When TiCuAl2 (P4/mmm) is calculated with LDA (remark: doubtful: it includes the strain energy of another functional's geometry), the formation energy from the elements is -0.35 eV/atom.
When ZnSnO3 (Amm2) is calculated with LDA, the formation energy from the elements is -1.48 eV/atom.
When Cu3Sn4 (P-3m1) is calculated with r2SCAN, the formation energy from the elements is 0.10 eV/atom.
We ran r2SCAN+rVV10 on ZrSn2S6 (P-31m) and found that its formation energy from the elements is -0.93 eV/atom.
When Sn2MnSe3S3 (Cm) is calculated with LDA (remark: doubtful: it includes the strain energy of another functional's geometry), the formation energy from the elements is -0.43 eV/atom.
When MnFe2PdCo2 (P4mm) is calculated with MACE-MPA-0 (machine-learned potential), the formation energy from the elements is -0.04 eV/atom.
We ran PBEsol on GdSbSO2 (Cm) and found that its formation energy from the elements is -1.88 eV/atom.
When Y2Ru3Cu (R-3m) is calculated with PBEsol, the formation energy from the elements is -0.25 eV/atom.